Relaxed structures from a DFT study of an O vacancy near the interface of Hf0.5Zr0.5O2/SiO2 on Si(001)

They can include metastable forms and reference structures, such as a clean host or a free molecule. Learned potentials proposed many of the starting structures, and made any amorphous part.

A periodic cell (H4Hf17O129Si122Zr16, charge +2), relaxed in r2SCAN:
288
Lattice="10.8885 0 0 0 10.8885 0 1.0861 -0.355 38.0228" pbc="T T T"
O 2.856 2.746 0.187
O 8.332 8.124 0.243
Si 9.473 9.278 0.228
Si 4.038 3.868 0.254
Si 2.024 7.057 0.337
Si 1.591 1.742 0.393
Si 4.13 9.404 0.405
Si 7.525 1.811 0.531
Si 7.216 6.97 0.476
Si 9.206 3.597 0.58
Si 0.265 8.161 1.545
Si 2.846 0.066 1.618
Si 8.499 0.037 1.712
Si 5.693 2.796 1.655
Si 3.042 5.477 1.725
Si 5.654 8.206 1.749
Si 8.334 5.39 1.805
Si 0.11 2.778 1.86
Si 4.292 1.394 2.971
Si 9.808 6.808 2.99
Si 1.549 9.546 2.998
Si 7.058 9.584 3.041
Si 1.581 4.167 3.063
Si 4.358 6.817 3.127
Si 9.796 1.308 3.196
Si 6.945 4.115 3.162
Si 5.656 0.045 4.399
Si 2.953 2.752 4.398
Si 2.933 8.207 4.409
Si 8.43 8.181 4.388
Si 0.276 -0.037 4.511
Si 8.369 2.723 4.468
Si 0.235 5.502 4.456
Si 5.663 5.48 4.553
Si 1.628 1.386 5.804
Si 7.004 1.374 5.803
Si 4.276 4.093 5.824
Si 9.759 4.108 5.794
Si 1.591 6.855 5.798
Si 7.081 6.85 5.817
Si 9.761 9.511 5.814
Si 4.313 9.562 5.776
Si 2.98 0.035 7.195
Si 8.388 0.01 7.154
Si 0.242 2.747 7.171
Si 5.664 2.742 7.181
Si 2.935 5.486 7.175
Si 8.419 5.468 7.2
Si 0.232 8.173 7.2
Si 5.69 8.209 7.173
Si 9.744 1.379 8.507
Si 1.588 4.131 8.536
Si 7.029 4.099 8.532
Si 4.327 6.824 8.522
Si 1.603 9.542 8.528
Si 7.054 9.561 8.545
Si 4.342 1.391 8.565
Si 9.772 6.823 8.576
Si 5.724 0.039 9.938
Si 11.089 -0.002 9.873
Si 8.38 2.726 9.908
Si 2.988 2.803 9.897
Si 5.679 5.463 9.916
Si 2.988 8.197 9.906
Si 8.394 8.189 9.938
Si 11.127 5.463 9.951
Si 1.596 1.392 11.119
Si 7.059 1.388 11.346
Si 4.355 4.123 11.333
Si 9.708 4.102 11.259
Si 1.633 6.84 11.271
Si 7.017 6.826 11.283
Si 4.392 9.532 11.26
Si 9.74 9.558 11.307
Si 3.003 0.103 12.47
Si 11.103 2.672 12.506
Si 11.152 8.2 12.632
Si 5.718 2.763 12.749
Si 3.011 5.537 12.687
Si 8.35 5.466 12.674
Si 5.715 8.176 12.729
Si 8.371 -0.014 12.755
Si 1.574 4.06 13.772
Si 1.706 9.629 13.806
Si 4.317 1.328 13.993
Si 9.826 1.343 13.988
Si 9.782 6.831 13.964
Si 7.018 4.153 14.166
Si 4.294 6.913 14.17
Si 7.045 9.511 14.206
Si 10.989 5.212 15.142
Si 2.681 2.558 15.162
Si 0.608 0.217 15.254
Si 8.769 2.983 15.284
Si 3.314 8.794 15.297
Si 5.142 10.428 15.316
Si 8.319 7.887 15.502
Si 5.879 5.809 15.564
O 1.611 1.433 15.676
O 9.896 4.105 15.714
O 7.136 6.814 15.783
H 0.907 5.852 16.2
O 3.161 3.385 16.467
O 8.242 2.204 16.605
O 11.249 10.257 16.623
H 5.43 -0.023 16.71
O 2.525 8.657 16.742
O 9.014 8.136 16.956
O 5.257 5.645 17.059
Si 1.332 9.376 17.615
O 6.686 3.778 17.917
Si 2.701 3.432 18.037
O 10.092 5.922 17.977
Si 7.955 2.788 18.104
O 1.183 4.053 18.114
Si 9.846 7.51 18.224
O 11.282 8.254 18.288
Si 5.474 4.753 18.437
O 2.728 1.928 18.597
O 9.374 3.457 18.556
O 3.942 4.224 18.737
Si 10.607 4.538 18.693
O 2.037 10.293 18.726
O 7.399 1.62 19.04
Si 2.109 0.798 19.568
O 8.998 7.737 19.597
O 0.592 1.284 19.894
O 6.625 10.124 19.956
O 10.803 4.84 20.249
O 9.125 0.28 20.348
Si 7.519 0.573 20.268
Si 6.304 5.169 20.646
O 2.969 0.611 20.905
Si 10.371 1.039 21.026
O 7.794 4.599 20.975
O 6.276 6.704 21.223
Si 9.168 8.011 21.196
Hf 5.936 8.837 21.28
O 5.272 4.174 21.464
O 10.333 8.989 21.534
O 7.112 1.188 21.689
O 3.236 5.767 21.664
O 9.988 2.425 21.845
Zr 9.683 4.475 21.797
O 4.086 8.264 21.875
O 7.803 8.568 21.989
O 9.313 6.613 22.051
O 1.5 7.687 22.145
O 2.835 3.153 22.182
Si 3.872 4.378 22.213
O 10.986 0.296 22.33
Si 2.973 7.192 22.368
O 5.35 10.309 22.576
Hf 3.146 1.064 22.827
O 11.266 4.791 23.137
Zr 11.533 9.237 23.115
Zr 7.536 6.64 23.266
O 2.534 9.981 23.288
Hf 6.552 0.853 23.57
O 4.892 1.98 23.604
O 1.558 1.824 23.741
O 6.426 5.035 23.808
Hf 10.401 1.557 23.943
O 3.805 4.616 23.868
O 8.822 4.856 23.878
O 8.381 1.981 24.011
O 3.294 7.212 24.043
O 5.829 7.613 23.962
Zr 4.386 9.208 24.116
Hf 1.817 3.835 24.183
Zr 10.384 6.018 24.726
O 11.416 7.834 24.679
O 8.646 7.423 24.763
O 10.59 10.645 24.756
O 6.21 10.137 24.899
Zr 7.484 3.622 25.021
Hf 5.003 5.949 24.984
O 3.684 0.35 25.068
O 10.953 3.083 25.27
O 1.348 5.48 25.467
O 6.555 1.674 25.573
Zr 4.516 2.227 25.79
O 2.666 3.023 25.925
O 5.561 4.045 25.925
Hf 2.103 7.317 26.02
O 3.673 8.761 26.037
O 6.648 6.293 26.331
O 3.725 6.042 26.523
O 8.593 9.731 26.536
O 9.733 5.989 26.609
Hf 8.261 7.573 26.789
Hf 10.491 10.439 26.803
Zr 6.79 10.625 26.784
O 1.425 0.784 26.889
O 7.96 3.745 26.931
O 1.228 9.117 26.889
Zr 2.989 10.466 26.926
O 9.899 1.466 27.087
Hf 0.885 2.722 27.167
O 4.684 0.853 27.381
O 6.49 8.78 27.604
Zr 6.451 4.917 27.899
O 1.834 6.855 28.064
O 9.923 7.907 28.066
O 7.258 1.117 28.223
O 10.353 3.921 28.235
Hf 8.839 2.505 28.425
O 4.868 3.603 28.416
O 2.202 3.749 28.367
Zr 3.302 5.467 28.512
O 7.981 6.168 28.567
Hf 9.914 5.862 28.783
O 5.166 6.379 28.89
O 2.738 9.682 28.91
O 10.568 10.325 28.903
Zr 11.67 8.508 29.016
Zr 5.578 1.856 29.24
O 0.873 1.857 29.414
O 7.251 3.461 29.446
Hf 5.75 8.305 29.435
O 5.372 10.438 29.693
O 3.697 1.477 29.945
O 11.022 6.93 30.18
O 9.21 1.87 30.326
Hf 2.321 2.94 30.253
O 2.883 5.08 30.425
O 7.351 8.184 30.447
Zr 10.847 0.481 30.636
Hf 3.565 10.333 30.556
O 9.508 4.665 30.792
O 0.89 9.357 30.946
O 4.383 8.445 30.95
O 5.809 2.501 31.308
Zr 7.882 3.243 31.453
O 1.942 0.857 31.673
O 1.018 3.681 31.699
Si 10.546 4.503 32.007
Si 7.682 8.416 32.008
O 3.464 3.354 32.142
O 7.06 4.952 32.158
Hf 11.134 7.857 32.182
O 2.369 7.21 32.322
O 9.145 7.869 32.292
O 9.854 0.11 32.371
O 7.43 9.968 32.372
Zr 2.485 5.174 32.517
Si 4.803 2.592 32.583
O 7.771 1.721 32.73
O 11.193 5.812 32.688
O 3.201 9.836 32.757
O 6.48 7.61 32.85
Si 8.375 0.253 32.995
O 4.251 1.12 33.009
O 4.714 5.95 33.038
Hf 4.041 7.954 32.999
Si 2.74 0.472 33.055
O 9.753 3.593 33.139
Si 6.36 5.957 33.174
O 5.417 3.326 33.916
O 11.2 8.701 33.996
O 1.924 0.775 34.392
O 2.404 5.211 34.501
O 8.228 0.064 34.627
O 7.175 5.847 34.596
Si 9.975 3.442 34.783
O 3.4 7.639 34.887
O 11.496 2.884 35.16
O 8.79 2.514 35.349
O 9.256 7.471 35.347
O 3.475 2.552 35.441
Si 5.099 2.809 35.433
O 9.632 4.911 35.367
Si 10.757 8.138 35.42
Si 1.946 1.958 35.501
Si 8.483 6.061 35.535
Si 2.435 6.476 35.498
Si 7.799 1.254 35.621
O 6.189 1.594 35.624
O 11.824 7 35.857
O 5.428 3.823 36.69
O 10.798 9.239 36.67
O 1.86 1.28 36.99
O 2.889 5.908 36.974
O 8.147 0.794 37.138
O 7.879 5.998 37.06
H 5.867 9.623 37.224
H 10.805 3.694 37.296
O 4.133 7.91 37.978

A periodic cell (H4Hf17O129Si122Zr16, charge +1, net moment 1 μB), relaxed in r2SCAN:
288
Lattice="10.8885 0 0 0 10.8885 0 1.0861 -0.355 38.0228" pbc="T T T"
O 2.852 2.753 0.134
O 8.319 8.132 0.194
Si 4.035 3.875 0.266
Si 9.467 9.284 0.252
Si 1.596 1.747 0.405
Si 2.017 7.067 0.364
Si 4.112 9.41 0.405
Si 7.522 1.817 0.549
Si 7.213 6.979 0.49
Si 9.195 3.603 0.586
Si 0.254 8.172 1.533
Si 2.84 0.078 1.607
Si 5.685 2.808 1.634
Si 8.498 0.046 1.706
Si 3.043 5.488 1.713
Si 5.644 8.219 1.73
Si 0.113 2.792 1.843
Si 8.329 5.407 1.795
Si 4.284 1.411 2.968
Si 9.798 6.825 2.996
Si 1.54 9.562 2.992
Si 7.044 9.603 3.038
Si 6.936 4.131 3.149
Si 1.572 4.189 3.066
Si 4.353 6.837 3.122
Si 9.793 1.329 3.189
Si 5.644 0.065 4.38
Si 8.36 2.744 4.438
Si 2.946 2.776 4.376
Si 0.23 5.528 4.442
Si 2.926 8.227 4.383
Si 8.418 8.204 4.367
Si 0.273 -0.012 4.49
Si 5.662 5.505 4.527
Si 1.621 1.415 5.792
Si 6.993 1.406 5.785
Si 4.27 4.127 5.803
Si 9.743 4.134 5.777
Si 1.581 6.891 5.786
Si 7.07 6.877 5.806
Si 9.748 9.542 5.795
Si 4.296 9.586 5.763
Si 8.381 0.049 7.116
Si 0.229 2.777 7.137
Si 5.658 2.783 7.148
Si 2.928 5.522 7.136
Si 5.676 8.239 7.14
Si 2.968 0.065 7.169
Si 8.408 5.498 7.172
Si 0.222 8.212 7.171
Si 4.326 1.441 8.532
Si 9.737 1.41 8.489
Si 7.024 4.131 8.522
Si 1.573 4.175 8.496
Si 4.304 6.864 8.501
Si 9.758 6.864 8.546
Si 1.581 9.585 8.52
Si 7.042 9.604 8.502
Si 2.955 2.843 9.848
Si 11.075 0.043 9.864
Si 5.72 0.094 9.867
Si 8.391 2.762 9.882
Si 5.659 5.502 9.871
Si 11.118 5.507 9.899
Si 2.96 8.234 9.878
Si 8.388 8.249 9.882
Si 1.566 1.46 11.122
Si 9.74 4.14 11.235
Si 7.005 6.888 11.211
Si 4.367 9.619 11.189
Si 7.064 1.408 11.305
Si 4.311 4.166 11.28
Si 1.583 6.887 11.256
Si 9.72 9.599 11.301
Si 2.983 0.156 12.421
Si 11.106 2.734 12.547
Si 5.695 2.792 12.637
Si 8.369 5.54 12.551
Si 2.964 5.574 12.636
Si 11.115 8.247 12.636
Si 5.701 8.276 12.602
Si 8.367 0.031 12.751
Si 1.672 9.718 13.791
Si 4.35 1.352 13.941
Si 1.583 4.125 13.869
Si 9.788 1.416 14.038
Si 7.021 4.211 13.969
Si 9.718 6.863 13.969
Si 4.253 7.042 13.993
Si 7.007 9.532 14.167
Si 2.754 2.549 15.135
Si 0.608 0.309 15.249
Si 8.635 3.059 15.243
Si 10.891 5.238 15.163
Si 5.822 5.845 15.205
Si 3.278 8.846 15.243
Si 5.118 10.443 15.28
Si 8.181 7.874 15.476
O 1.657 1.499 15.75
O 9.777 4.144 15.765
O 6.991 6.796 15.84
H 0.763 5.895 16.249
O 7.873 2.356 16.522
O 4.912 5.35 16.501
O 11.231 10.334 16.617
H 5.394 0.009 16.674
O 3.326 3.219 16.671
O 2.483 8.675 16.701
O 8.862 8.191 16.939
Si 4.629 4.158 17.502
Si 1.282 9.381 17.56
Si 7.528 2.789 18.045
O 6.032 3.54 17.968
O 0.784 3.885 17.952
O 9.906 5.976 17.96
Si 2.301 3.379 18.129
Si 9.724 7.577 18.178
O 11.191 8.261 18.193
O 8.858 3.635 18.491
Si 10.235 4.522 18.595
O 3.487 4.408 18.652
O 1.971 10.257 18.729
O 2.516 1.948 18.756
O 7.235 1.552 19.009
Si 1.968 0.7 19.648
O 8.945 7.826 19.594
O 11.331 1.15 19.962
O 10.611 4.693 20.138
O 6.544 10.105 20.109
Si 7.355 0.62 20.342
O 8.957 0.357 20.527
O 2.864 0.533 20.953
Si 10.272 1.023 21.159
Si 9.176 8.036 21.189
O 7.816 4.315 21.308
O 5.133 4.118 21.364
O 6.396 6.597 21.356
Hf 5.913 8.774 21.423
O 10.371 8.982 21.522
O 3.115 5.73 21.627
O 6.894 1.33 21.701
Si 6.437 5.011 21.704
O 4.049 8.176 21.686
Zr 9.768 4.488 21.886
O 10.055 2.435 21.986
O 9.308 6.62 22.021
Si 3.734 4.336 22.145
O 7.857 8.587 22.082
O 2.734 3.093 22.17
O 1.475 7.658 22.189
Si 2.962 7.178 22.335
O 10.913 0.248 22.434
O 5.251 10.32 22.64
Hf 3.155 0.991 22.868
O 11.323 4.791 23.215
Zr 11.53 9.194 23.169
O 6.434 5.095 23.401
O 2.538 9.924 23.357
Zr 7.708 6.871 23.463
Hf 6.521 0.949 23.625
O 4.764 1.96 23.719
O 1.601 1.746 23.841
O 3.79 4.614 23.792
O 5.861 7.686 23.9
O 8.838 4.985 23.951
O 3.365 7.215 24.007
Hf 10.455 1.47 24.08
O 8.459 1.83 24.091
Hf 1.861 3.758 24.247
Zr 4.406 9.26 24.246
O 11.531 7.763 24.736
O 10.668 10.536 24.84
Zr 7.554 3.552 24.888
Hf 5.012 5.924 24.875
Zr 10.483 5.965 24.858
O 8.883 7.576 24.865
O 6.25 10.122 24.921
O 3.715 0.274 25.189
O 10.984 3.091 25.322
O 1.449 5.424 25.558
O 6.56 1.595 25.704
O 5.63 4.061 25.689
Zr 4.587 2.221 25.948
O 2.706 2.988 25.973
O 6.81 6.224 26.058
Hf 2.183 7.289 26.059
O 3.725 8.707 26.136
O 3.858 6.005 26.477
O 8.622 9.715 26.628
O 9.795 5.949 26.697
Zr 6.79 10.592 26.817
O 1.457 0.752 26.947
O 7.941 3.628 26.914
Hf 8.314 7.583 26.869
Hf 10.521 10.396 26.884
O 1.258 9.062 26.961
Zr 3.007 10.42 27.016
O 9.937 1.437 27.087
Hf 0.92 2.689 27.232
O 4.752 0.705 27.465
O 6.524 8.671 27.604
Zr 6.501 4.831 27.718
O 4.981 3.358 28.068
O 1.96 6.842 28.104
O 9.932 7.869 28.151
O 7.333 1.014 28.299
O 10.375 3.889 28.275
Hf 8.842 2.464 28.424
O 2.276 3.689 28.403
Zr 3.342 5.421 28.52
O 7.949 6.128 28.5
O 5.22 6.26 28.844
Hf 9.89 5.805 28.856
O 2.748 9.65 28.998
O 10.595 10.286 28.955
Zr 11.705 8.459 29.086
Zr 5.642 1.773 29.246
O 0.898 1.824 29.423
O 7.237 3.427 29.426
Hf 5.782 8.191 29.44
O 5.451 10.364 29.729
O 3.747 1.437 29.945
O 11.085 6.845 30.192
O 9.24 1.876 30.337
Hf 2.35 2.876 30.296
O 3.019 4.992 30.429
O 7.374 8.083 30.46
Hf 3.661 10.293 30.598
Zr 10.861 0.458 30.678
O 9.495 4.675 30.796
O 4.416 8.368 30.941
O 11.732 9.309 30.996
O 5.784 2.528 31.291
Zr 7.871 3.223 31.452
O 1.96 0.828 31.676
O 1.015 3.689 31.658
Si 10.539 4.485 32.011
Si 7.692 8.36 32.021
O 3.427 3.281 32.207
O 7.072 4.935 32.158
Hf 11.143 7.818 32.248
O 2.383 7.164 32.317
O 9.155 7.81 32.3
O 7.449 9.919 32.348
O 9.845 0.11 32.39
Zr 2.49 5.134 32.544
Si 4.809 2.559 32.599
O 7.727 1.673 32.681
O 11.193 5.773 32.722
O 3.221 9.792 32.742
O 6.483 7.575 32.868
Si 8.354 0.225 32.997
O 4.291 1.053 32.961
O 4.724 5.905 33.049
Hf 4.057 7.901 33.02
Si 2.764 0.433 33.059
O 9.746 3.552 33.114
Si 6.371 5.917 33.197
O 5.431 3.291 33.918
O 11.198 8.697 34.016
O 1.952 0.737 34.389
O 2.418 5.195 34.505
O 8.185 0.042 34.617
O 7.185 5.81 34.606
Si 9.974 3.407 34.775
O 3.399 7.61 34.879
O 11.499 2.844 35.117
O 8.777 2.48 35.3
O 9.636 4.882 35.34
O 9.261 7.445 35.328
O 3.475 2.535 35.4
Si 1.953 1.929 35.504
Si 5.099 2.799 35.454
Si 2.436 6.455 35.525
Si 10.751 8.128 35.451
Si 7.788 1.231 35.638
O 6.179 1.573 35.629
Si 8.493 6.034 35.556
O 11.819 6.974 35.832
O 5.426 3.828 36.68
O 10.806 9.232 36.674
O 1.865 1.267 36.984
O 2.888 5.904 36.988
O 8.165 0.789 37.137
O 7.891 5.979 37.066
H 5.845 9.63 37.219
H 10.771 3.675 37.282
O 4.114 7.921 37.951

A periodic cell (H4Hf17O129Si122Zr16, charge +1, net moment 1 μB), relaxed in r2SCAN:
288
Lattice="10.8885 0 0 0 10.8885 0 1.0861 -0.355 38.0228" pbc="T T T"
O 2.853 2.736 0.167
O 8.325 8.116 0.224
Si 9.466 9.273 0.246
Si 4.033 3.861 0.271
Si 1.588 1.736 0.407
Si 2.016 7.055 0.36
Si 4.119 9.397 0.423
Si 7.208 6.968 0.491
Si 7.516 1.805 0.553
Si 9.194 3.588 0.598
Si 0.255 8.157 1.548
Si 2.836 0.061 1.625
Si 8.492 0.029 1.717
Si 5.684 2.791 1.659
Si 3.037 5.471 1.726
Si 8.322 5.388 1.81
Si 5.646 8.199 1.756
Si 0.107 2.771 1.863
Si 4.284 1.388 2.983
Si 9.8 6.803 3.002
Si 1.541 9.539 3.008
Si 1.574 4.163 3.075
Si 4.352 6.809 3.138
Si 7.05 9.58 3.053
Si 9.791 1.302 3.203
Si 6.938 4.11 3.17
Si 5.647 0.038 4.402
Si 2.945 2.748 4.4
Si 2.926 8.2 4.41
Si 8.422 8.176 4.391
Si 0.27 -0.042 4.514
Si 8.363 2.716 4.467
Si 0.229 5.498 4.459
Si 5.658 5.475 4.558
Si 1.623 1.382 5.811
Si 6.998 1.369 5.808
Si 4.269 4.088 5.831
Si 9.752 4.102 5.798
Si 7.076 6.846 5.826
Si 1.585 6.851 5.805
Si 9.753 9.506 5.821
Si 4.305 9.554 5.784
Si 2.974 0.03 7.195
Si 8.381 0.006 7.154
Si 0.236 2.743 7.17
Si 5.658 2.737 7.18
Si 2.928 5.481 7.175
Si 8.414 5.462 7.2
Si 0.226 8.168 7.201
Si 5.684 8.204 7.174
Si 9.738 1.374 8.511
Si 1.581 4.127 8.539
Si 7.023 4.095 8.536
Si 4.32 6.819 8.527
Si 1.596 9.538 8.533
Si 7.048 9.557 8.549
Si 4.337 1.386 8.569
Si 9.767 6.818 8.581
Si 5.719 0.035 9.936
Si 11.083 -0.006 9.871
Si 8.374 2.722 9.904
Si 2.983 2.799 9.893
Si 5.673 5.458 9.913
Si 2.981 8.192 9.904
Si 8.389 8.185 9.935
Si 11.121 5.458 9.951
Si 1.59 1.389 11.12
Si 7.055 1.385 11.348
Si 4.349 4.12 11.334
Si 9.701 4.096 11.262
Si 1.626 6.836 11.274
Si 7.012 6.821 11.284
Si 4.384 9.53 11.263
Si 9.735 9.554 11.31
Si 2.997 0.099 12.463
Si 11.097 2.668 12.499
Si 11.147 8.197 12.629
Si 5.713 2.759 12.745
Si 3.007 5.533 12.684
Si 8.344 5.462 12.666
Si 5.708 8.171 12.722
Si 8.367 -0.017 12.751
Si 1.569 4.053 13.773
Si 1.7 9.63 13.809
Si 4.31 1.325 13.99
Si 9.821 1.342 13.991
Si 9.774 6.828 13.965
Si 7.014 4.149 14.167
Si 4.291 6.909 14.172
Si 7.04 9.506 14.204
Si 10.98 5.206 15.13
Si 0.603 0.217 15.245
Si 2.677 2.55 15.152
Si 8.765 2.983 15.272
Si 3.311 8.79 15.287
Si 5.134 10.42 15.305
Si 8.309 7.883 15.493
Si 5.876 5.806 15.55
O 1.608 1.429 15.687
O 9.89 4.104 15.726
O 7.128 6.812 15.804
H 0.894 5.846 16.193
O 3.158 3.376 16.466
O 8.243 2.204 16.605
O 11.243 10.263 16.627
H 5.415 -0.032 16.702
O 2.526 8.661 16.743
O 9.006 8.135 16.956
O 5.252 5.632 17.054
Si 1.328 9.376 17.604
O 6.684 3.769 17.936
Si 2.698 3.424 18.028
O 10.086 5.921 17.989
Si 7.957 2.781 18.098
O 1.182 4.049 18.124
Si 9.842 7.512 18.214
O 11.278 8.254 18.287
Si 5.467 4.747 18.426
O 2.723 1.924 18.602
O 9.37 3.452 18.572
O 3.938 4.214 18.741
Si 10.604 4.535 18.689
O 2.025 10.284 18.737
O 7.408 1.612 19.041
Si 2.102 0.793 19.564
O 9.001 7.739 19.601
O 0.586 1.285 19.901
O 6.622 10.122 19.963
Si 7.517 0.572 20.27
O 10.8 4.833 20.252
O 9.121 0.272 20.369
Si 6.291 5.167 20.638
O 2.96 0.61 20.908
Si 10.37 1.037 21.033
O 7.782 4.606 20.992
O 6.261 6.701 21.226
Si 9.164 8.007 21.197
Hf 5.931 8.832 21.278
O 5.263 4.174 21.469
O 10.32 8.99 21.555
O 7.103 1.19 21.691
O 3.226 5.767 21.671
Zr 9.678 4.473 21.79
O 9.983 2.42 21.857
O 4.079 8.263 21.887
O 7.794 8.558 21.989
O 9.312 6.611 22.057
O 2.825 3.153 22.188
Si 3.864 4.377 22.216
O 1.492 7.687 22.154
O 10.992 0.297 22.337
Si 2.966 7.191 22.376
O 5.349 10.302 22.58
Hf 3.135 1.063 22.825
O 11.257 4.787 23.142
Zr 11.527 9.238 23.124
Zr 7.527 6.629 23.261
O 2.53 9.98 23.296
Hf 6.545 0.85 23.57
O 4.883 1.974 23.605
O 1.554 1.824 23.751
O 6.417 5.028 23.816
Hf 10.396 1.557 23.947
O 3.798 4.614 23.872
O 8.814 4.852 23.884
O 8.375 1.976 24.018
O 5.823 7.605 23.969
O 3.286 7.209 24.05
Zr 4.383 9.204 24.119
Hf 1.81 3.834 24.189
Zr 10.375 6.017 24.727
O 11.407 7.834 24.687
O 8.633 7.417 24.764
O 10.583 10.645 24.762
O 6.205 10.135 24.904
Zr 7.477 3.619 25.026
Hf 4.996 5.945 24.991
O 3.679 0.347 25.077
O 10.946 3.079 25.277
O 1.34 5.48 25.47
O 6.547 1.671 25.576
Zr 4.508 2.222 25.793
O 2.66 3.022 25.931
O 5.554 4.041 25.932
Hf 2.096 7.314 26.026
O 3.667 8.758 26.043
O 6.64 6.291 26.339
O 3.717 6.039 26.528
O 8.587 9.73 26.541
O 9.725 5.989 26.611
Hf 8.255 7.57 26.791
Hf 10.485 10.436 26.811
Zr 6.784 10.626 26.789
O 1.42 0.781 26.894
O 7.954 3.744 26.936
O 1.223 9.116 26.895
Zr 2.984 10.462 26.933
O 9.894 1.464 27.096
Hf 0.88 2.719 27.175
O 4.679 0.852 27.386
O 6.482 8.783 27.609
Zr 6.445 4.915 27.906
O 1.83 6.855 28.071
O 9.917 7.907 28.069
O 7.252 1.118 28.227
O 10.348 3.922 28.238
Hf 8.834 2.505 28.434
O 4.863 3.606 28.428
O 2.197 3.749 28.373
Zr 3.297 5.465 28.522
O 7.976 6.168 28.571
Hf 9.908 5.862 28.79
O 5.161 6.381 28.895
O 2.733 9.683 28.919
O 10.562 10.324 28.909
Zr 11.664 8.507 29.026
Zr 5.573 1.857 29.251
O 0.868 1.857 29.417
Hf 5.742 8.307 29.443
O 7.247 3.462 29.452
O 5.369 10.443 29.702
O 3.691 1.479 29.947
O 11.018 6.928 30.182
O 9.207 1.871 30.33
Hf 2.314 2.942 30.262
O 2.877 5.079 30.43
O 7.344 8.184 30.451
Zr 10.842 0.481 30.644
Hf 3.561 10.335 30.566
O 9.504 4.666 30.794
O 4.377 8.448 30.954
O 11.768 9.356 30.953
O 5.801 2.506 31.313
Zr 7.877 3.246 31.464
O 1.935 0.857 31.675
O 1.01 3.679 31.705
Si 10.539 4.502 32.013
Si 7.676 8.413 32.013
O 3.457 3.354 32.147
O 7.052 4.955 32.159
Hf 11.13 7.859 32.2
O 2.364 7.208 32.326
O 9.14 7.864 32.288
O 9.847 0.111 32.375
O 7.427 9.965 32.376
Zr 2.479 5.172 32.533
Si 4.797 2.592 32.593
O 7.763 1.716 32.724
O 11.187 5.812 32.692
O 3.189 9.834 32.759
O 6.475 7.609 32.855
Si 8.368 0.252 33.004
O 4.245 1.114 32.998
O 4.708 5.95 33.042
Hf 4.033 7.952 33.013
Si 2.731 0.472 33.061
O 9.741 3.594 33.14
Si 6.355 5.956 33.183
O 5.411 3.322 33.923
O 11.185 8.705 34.004
O 1.916 0.775 34.394
O 2.402 5.214 34.507
O 8.219 0.065 34.631
O 7.169 5.845 34.6
Si 9.967 3.441 34.791
O 3.39 7.637 34.889
O 11.49 2.881 35.154
O 8.778 2.511 35.34
O 9.245 7.47 35.34
O 3.466 2.551 35.429
Si 5.092 2.808 35.448
O 9.623 4.911 35.365
Si 10.743 8.141 35.435
Si 1.939 1.955 35.513
Si 2.427 6.476 35.516
Si 7.792 1.252 35.636
O 6.181 1.588 35.621
Si 8.475 6.06 35.55
O 11.811 6.995 35.845
O 5.423 3.82 36.697
O 10.792 9.236 36.678
O 1.856 1.276 36.993
O 2.878 5.911 36.984
O 8.145 0.796 37.145
O 7.869 5.996 37.067
H 5.858 9.617 37.241
H 10.779 3.673 37.303
O 4.125 7.905 37.976
